First-principles data

At the PBEsol level, Nb4MoSi3C8 (P3m1) (+0.8% biaxial strain in the (0001) plane) shows a theoretical Eg of 0.00 eV.
According to HISS+SOC, C4H6AuF6N2P (Pa-3, #205) (+2% axial strain along [110] at fixed cross-section) (remark: doubtful: the cells may differ in a second way, such as a distortion that only some of them made, so their differences needn't come from the stated change) has a theoretical Eg of 6.07 eV.